Sr3La3P3TeSe2 (Cm); optB88-vdW (remark: doubtful: it includes the strain energy of another functional's geometry); mixing energy relative to SrLaPSe and SrLaPTe in the R3m structure 8.202 meV/atom